[r²SCAN] In5AlN6 [R3]: hole mass (harmonic mean over directions) = 0.263 m_e
[GGA-PBE] CaCdPF [P4/nmm] (remark: doubtful): hole mass (harmonic mean over directions) = 0.412 m_e
[GGA-PBEsol] Sr2Bi2O4BrCl [Amm2], -0.75% biaxial strain in the (001) plane: hole mass (harmonic mean over directions) = 2.696 m_e
[LDA (VWN)] AlBNAs [P-6m2], +1% biaxial strain in the (0001) plane (remark: doubtful): hole mass (harmonic mean over directions) = 1.002 m_e
[GGA-PBEsol] CdSn2O3 [C2/m], +1.2% uniaxial strain along [010]: hole mass (harmonic mean over directions) = 1.475 m_e
[r²SCAN] Cu3TaAs2I2 [Cmm2], -0.75% biaxial strain in the (010) plane: hole mass (harmonic mean over directions) = 0.435 m_e
[GGA-PBEsol] clinopyroxene CaFeSi2O6, -2% biaxial strain in the (100) plane (remark: doubtful: the gap is so narrow that the bands may be inverted): hole mass (harmonic mean over directions) = 2.648 m_e
[r²SCAN] ordered Cr2S1.5Se1.5 [R3], +1.6% uniaxial strain along [0001]: hole mass (harmonic mean over directions) = 0.308 m_e, largest spin moment on one atom = 2.984 μB, energy relative to the unstrained cell = 1.295 meV/atom, uniaxial stress, positive in tension = 1.412 GPa
[GGA-PBEsol] ordered Hg0.5Zn0.5SnO3 [R3] (remark: doubtful): hole mass (harmonic mean over directions) = 2.871 m_e
[GGA-PBEsol] Al3PAs2 [P3m1]: hole mass (harmonic mean over directions) = 0.268 m_e, shear modulus (Hill average) = 41.41 GPa, Young's modulus (Hill average) = 105.3 GPa, elastic constant C11 = 140.2 GPa, elastic constant C12 = 49.54 GPa
[GGA-PBEsol] ScPb2NbO6 [Pmm2] (remark: doubtful): hole mass (harmonic mean over directions) = 0.590 m_e
[r²SCAN] Cd2HgF6 [P-3m1], -1.5% biaxial strain in the (0001) plane: hole mass (harmonic mean over directions) = 2.799 m_e, energy relative to the unstrained cell = 2.257 meV/atom, mean in-plane stress, positive in tension = -1.593 GPa
[LDA] ordered Hf0.5Zr0.5NBr, free-standing 2D crystal, +6% uniaxial strain in its plane, at right angles to a shortest lattice vector, other dimensions held (remark: doubtful): hole mass (harmonic mean over directions) = 1.596 m_e
[BLYP] Ba2Bi2O5 [P21/c], -2.4% biaxial strain in the (001) plane (remark: doubtful): hole mass (harmonic mean over directions) = 1.406 m_e
[GGA-PBEsol] Ba2SnTiO6 [P4/mmm], at 6 GPa (remark: doubtful): hole mass (harmonic mean over directions) = 1.133 m_e
[GGA-PBE] HgZnS2 [P63mc], at 3 GPa: hole mass (harmonic mean over directions) = 0.193 m_e